[rev-vdW-DF2] EtOH adsorbed on bare Nb(110), coverage 0.81 per nm², intact (remark: at best metastable, as a reacted form is lower in r2SCAN+rVV10): shortest bond from adsorbate O to surface Nb = 2.41 Å